r2SCAN gives tetragonal Ba<sub>4</sub>Sr<sub>3</sub>Ag (P4/mmm, #123) a cohesive energy of 2.13 eV/atom, a states at Fermi level of 0.59 per eV per atom, an unenhanced Sommerfeld coefficient of 11.20 mJ/(mol K²) and a density of 3.51 g/cm³.

r2SCAN+rVV10 predicts that PuSnBr5 (P-1) has a cohesive energy of 3.50 eV/atom and a density of 5.54 g/cm³.

r2SCAN+rVV10 gives Na2MgPaSe4 (P2/m) a cohesive energy of 4.25 eV/atom and a density of 5.20 g/cm³.